Computed values

PBEsol+DMFT run on FeCoAl2, (110) film, about 8 Å thick finished: largest lasting moment of a d shell in the paramagnet = 1.547 μB, largest instantaneous moment of a d shell = 2.107 μB, mass enhancement of the quasiparticles = 2.467
HSEsol run on Rh4ZnGe2 (P4/mmm) finished: density of states within about 0.4 eV of the Fermi level = 0.277 states/eV per atom
r2SCAN meta-GGA run on Sn5Si2Ge7 (#160), neutral vacancy on the germanium sublattice (site 2 of 7), 42-atom cell finished: largest shift of a host atom = 2.320 Å
DFT (PBEsol) run on Sr2MnRh4Sb3 (#115), bismuth-for-antimony substitution (4-fold site), 16.7% Bi (remark: not the ground state) finished: density of states within about 0.4 eV of the Fermi level = 0.660 states/eV per atom, spin polarisation near the Fermi level = -5.04 %, net spin moment of the cell = 7.96 μB, largest spin moment on one atom = 3.824 μB
HISS run on KPbF2Br (#63), (100) surface, 11.9 Å film (remark: doubtful: it includes the strain energy of another functional's geometry) finished: surface energy = 0.29 J/m2
DFT-LDA run on In3SbTe6 (#11), lead-for-antimony substitution, 1 in 4 finished: substitution energy = -0.52 eV
r2SCAN-L run on AgTeCl5F (#107) finished: density of states within about 0.4 eV of the Fermi level = 0.167 states/eV per atom
r2SCAN meta-GGA run on cubic K3Bi, neutral vacancy on the bismuth sublattice, 32-atom cell finished: net spin moment of the cell = 1 μB, largest spin moment on one atom = 0.031 μB
r2SCAN meta-GGA run on HfTa3Si2 (#42), neutral hafnium-on-tantalum antisite (next to 4 Hf, 4 Si and 7 Ta), 36-atom cell finished: mean outward shift of the defect site's first shell of neighbours = 0.014 Å, largest shift of a host atom = 0.049 Å
r2SCAN meta-GGA run on Ca5Ga (#123) (remark: doubtful: it includes the strain energy of another functional's geometry) finished: formation energy = -0.16 eV/atom
r2SCAN+D4 run on ordered Cd0.25Zn0.75Se (#38), bromine-for-selenium substitution (next to 2 Cd and 2 Zn), 1 in 16 (remark: doubtful: it includes the strain energy of another functional's geometry) finished: substitution energy = 1.25 eV
r2SCAN meta-GGA run on MgHfPt2Bi2 (I-42d), (110) surface, 6.8 Å film finished: density of states within about 0.2 eV of the Fermi level = 0.312 states/eV per atom
r2SCAN+D3(BJ)-ATM run on Fr2TlTaO4 (#44), neutral vacancy on the tantalum sublattice, 32-atom cell finished: net spin moment of the cell = 5 μB, largest spin moment on one atom = 1.452 μB
r2SCAN+D3(BJ)-ATM run on InAl4P5 (I-4) finished: theoretical smallest direct gap = 2.418 eV
SevenNet-l3i5 (machine-learned potential) run on ordered ZrSi1.25Ge0.75 (#8) finished: transverse speed of sound in a polycrystal = 3.239 km/s, elastic Debye temperature = 413.8 K
PET-MAD-S 1.6 (machine-learned potential) run on Mg5Hf3 (P4/mmm), Pb substituting for Mg (site 3 of 3), 1 in 20 finished: substitution energy = -0.24 eV
DFT (PBEsol) run on CsAlC2O6 (R-3), neutral Al interstitial, 40-atom cell finished: net spin moment of the cell = 1 μB, largest spin moment on one atom = 0.341 μB
HSEsol run on ScInZnSe3 (#11), (010) surface, 7.8 Å film finished: ionization energy = 5.25 eV
DD-r2SCANH run on Fe2TiO5 (C2/c), Co substituting for Fe, 1 in 8 finished: theoretical widest gap near the Fermi level = 1.671 eV, theoretical gap between filled and empty levels = 1.671 eV, net spin moment of the cell = 1 μB, largest spin moment on one atom = 3.946 μB; vs measured: undoped Fe2TiO5 (Cmcm): band gap 2.2 eV
HSE06 hybrid DFT run on CdZnO2 (P-4m2), neutral Cd-on-Zn antisite, 32-atom cell, from the pure elements (remark: doubtful: it includes the strain energy of another functional's geometry) finished: formation energy = 1.20 eV
DFT (PBEsol) run on Y4PtAl3 (Pmm2), neutral Al vacancy (site 1 of 3), 32-atom cell, from the pure elements finished: formation energy = 1.26 eV
r2SCAN meta-GGA run on Ca2Pt3Sb (#166), neutral antimony-on-calcium antisite, 24-atom cell, from the pure elements finished: formation energy = 1.99 eV
r2SCAN meta-GGA run on NbMo2Se2Te4 (#156), antimony-for-tellurium substitution (site 3 of 4), 1 in 16 (remark: doubtful: it includes the strain energy of another functional's geometry) finished: substitution energy = 1.26 eV
r2SCAN meta-GGA run on W2SO5 (#99) finished: bulk modulus = 54 GPa
HISS run on Al7P2As5 (I-4m2) finished: theoretical widest gap near the Fermi level = 2.410 eV, theoretical gap between filled and empty levels = 2.410 eV
HSE06 hybrid DFT run on Pd2AuSn (#123), neutral vacancy on the gold sublattice, 32-atom cell, from the pure elements (remark: doubtful: it includes the strain energy of another functional's geometry) finished: formation energy = 0.60 eV
r2SCAN meta-GGA run on Ba3Sr2Pt, (100)-oriented film, about 9 Å thick (on the ordered crystal's own axes), with Rb for the outermost Ba finished: density of states within about 0.2 eV of the Fermi level = 0.904 states/eV per atom
DFT (PBEsol) run on Ba2TaRuO6 (P4/mmm), N substituting for O (next to 2 Ta), 1 in 24 (remark: doubtful) finished: substitution energy = 3.34 eV
DFT (PBEsol) run on Ti3C2Si MAX phase, zinc-for-titanium substitution (6-fold site), 1 in 24 finished: substitution energy = 5.36 eV
DFT (PBEsol) run on ordered CaMgSi0.5Ge0.5 (#74) finished: volume = 23.0 Å³/atom
SCAN0 run on In12Ga3Si2N13 (#1), close pair finished: theoretical widest gap near the Fermi level = 1.240 eV, theoretical gap between filled and empty levels = 1.240 eV
HSE06 hybrid DFT run on hexagonal InGaO3 (#194), molybdenum-for-gallium substitution, 1 in 6 (remark: doubtful: the moment doesn't fit the electron count, so bands are partly filled on this k-mesh) finished: theoretical widest gap near the Fermi level = 1.689 eV, theoretical gap between filled and empty levels = 0.000 eV, net spin moment of the cell = 2.5 μB, largest spin moment on one atom = 2.041 μB; vs measured: undoped InGaO3 (β-Ga2O3 type, C2/m): band gap 3.3 eV (approximate)